Q: What does hybrid DFT (HSE06) give for the (001) surface of ZrCoSi (space group Pnma) (7.0 Å film)?
A: The E_vac − EF is 3.24 eV.

Q: What does DFT (r2SCAN) give for the Mg3PdCu (100) surface (space group Cmcm) (8.9 Å film)?
A: The E_vac − EF is 3.94 eV.

Q: What does r2SCAN+SOC give for the TaMo6 (11-20) surface (space group R-3) (5.9 Å film)?
A: The E_vac − EF is 4.24 eV.

Q: What does r2SCAN+rVV10 give for the (110) surface of Fe2Ge (space group I4/mmm) (10.8 Å film)?
A: The E_vac − EF is 4.59 eV.

Task: estimate the DFT (PBEsol) result for a (101) slab of NbPd (about 9 Å thick ({111} on the underlying cubic axes), with Ta for the outermost Nb).
Answer: E_vac − EF 4.89 eV

Task: estimate the HSE03+SOC result for a freestanding sheet of NbNi2Te2Se (space group P2_1/m) (1 layer) (remark: doubtful).
Answer: E_vac − EF 4.93 eV

Q: What does DFT (PBEsol) give for a (101) film of Sc3Ru2Pt (about 12 Å thick ({310} on the underlying cubic axes), with Rh for the outermost Ru)?
A: The E_vac − EF is 3.40 eV.

Q: What does DFT (r2SCAN) give for a (101) slab of RhAu4 (about 10 Å thick ({531} on the underlying cubic axes), with Ag for the outermost Au)?
A: The E_vac − EF is 4.68 eV.

Q: What does DFT-LDA give for a (0001) slab of CoNi2 (about 12 Å thick ({111} on the underlying cubic axes), with Fe for the outermost Ni)?
A: The E_vac − EF is 5.53 eV.

Task: estimate the r2SCAN+SOC result for the Ti2TaNbC4 (110) surface (space group P4mm) (8.8 Å film).
Answer: E_vac − EF 3.82 eV

Q: What does DFT (PBEsol) give for a (001) slab of TaRh2 (about 12 Å thick)?
A: The E_vac − EF is 4.18 eV.

Task: estimate the AM05 result for the NbSn2 (100) surface (space group I4/mmm) (5.4 Å film).
Answer: E_vac − EF 4.15 eV

Q: What does BEEF-vdW give for the CaNiO3 (11-20) surface (space group R-3c) (10.6 Å film)?
A: The E_vac − EF is 6.47 eV.

Q: What does r2SCAN-L give for a (110) slab of MgIrZn (about 9 Å thick, with In for the outermost Mg)?
A: The E_vac − EF is 4.53 eV.

Q: What does rVV10 give for a freestanding sheet of Nb3WSe8 (space group Cm) (1 layer)?
A: The E_vac − EF is 5.51 eV.

Task: estimate the HSEsol result for the Ni2AuSn4 (11-20) surface (space group R-3m) (4.2 Å film).
Answer: E_vac − EF 4.61 eV

Q: What does hybrid DFT (HSE06) give for the TaMoN (010) surface (space group Cm) (7.3 Å film)?
A: The E_vac − EF is 3.75 eV.

Q: What does DFT (PBEsol) give for the L21 GdPd2In (110) surface (7.1 Å film)?
A: The E_vac − EF is 3.58 eV.

Q: What does HSEsol give for a (111) slab of Pd2Ni6N (about 8 Å thick (on the ordered crystal's own axes), with Cu for the outermost Ni) (remark: doubtful: this k-mesh is coarse for a metal)?
A: The E_vac − EF is 4.83 eV.

Q: What does DFT (PBEsol) give for the Mn4GaC2As (11-20) surface (space group P-6m2) (7.3 Å film)?
A: The E_vac − EF is 4.52 eV.

Task: estimate the hybrid DFT (HSE06) result for the Ti6CN2 (001) surface (space group P4_2/mnm) (4.6 Å film).
Answer: E_vac − EF 3.17 eV

Task: estimate the r2SCAN+rVV10 result for the Ti4SnC2Se (11-20) surface (space group P-6m2) (6.4 Å film).
Answer: E_vac − EF 3.85 eV

Q: What does DFT (PBEsol) give for the VIrCuGa (110) surface (space group F-43m) (10.5 Å film)?
A: The E_vac − EF is 4.81 eV.

Task: estimate the MS1 result for the (110) surface of MgTiAu4 (space group P4/mmm) (4.8 Å film).
Answer: E_vac − EF 4.60 eV